Calculated properties

With PBEsol+D3(BJ), we obtain for SbSeCl (space group R-3m) a calculated minimum direct band gap of 0.766 eV.
Calculations on a (10-11) slab of SrMg$_2$As$_2$ (space group P-3m1) (6.8 Å film) with DFT (r2SCAN) yield a calculated minimum direct band gap of 2.039 eV.
With HSE06+D3, we obtain for a 2D slab of ZrSnS$_4$ (space group Cm) (2 layers) a calculated minimum direct band gap of 1.819 eV.
Calculations on MgCd$_2$Zn$_2$S$_5$ (space group Imm2) with HISS+SOC yield a calculated minimum direct band gap of 3.228 eV and a hole conductivity effective mass (directional harmonic mean) of 0.577 m_e.
With HSEsol, we obtain for a (10-10) slab of SnGe (space group P6$_3$/mmc) (11.2 Å film, hydrogen-capped) a calculated minimum direct band gap of 0.935 eV.
With hybrid DFT (HSE06), we obtain for a (100) slab of In$_2$AlAs$_3$ (space group C2) (6.3 Å film) a calculated minimum direct band gap of 0.926 eV.
Calculations on a (100) slab of CdHgS$_2$ (space group P-4m2) (18.6 Å film) with hybrid DFT (HSE06) yield a calculated minimum direct band gap of 1.506 eV.
Calculations on a (001) slab of MgPb$_6$S$_7$ (space group C2/m) (9.1 Å film) with HSEsol yield a calculated minimum direct band gap of 1.944 eV.
Calculations on a (11-20) slab of CuPt-ordered In$_2$PAs (space group R3m) (8.5 Å film) with HSE06@PBE yield a calculated minimum direct band gap of 1.602 eV.
With evGW0@PBEsol, we obtain for rock-salt potassium bromide a calculated minimum direct band gap of 7.015 eV and a median optical transition energy of 11.94 eV. In experiments on it, the band gap is 7.4 eV (rock salt, mostly low-temperature values).
With TM, we obtain for TiGeN$_2$O (space group Cc) a calculated minimum direct band gap of 2.883 eV.
Calculations on a (110) slab of InGaAlP$_3$ (space group Cmc2$_1$) (11.6 Å film) with hybrid DFT (HSE06) yield a calculated minimum direct band gap of 2.564 eV.